Within BLYP, a Ti$_{i}^{×}$ center in Ti$_3$Ag$_3$S$_8$ [R$\bar{3}$m] (vs. pure elements, 28 atoms/cell) (remark: doubtful: it includes the strain energy of another functional's geometry) is found to have a formation energy of -2.5 eV.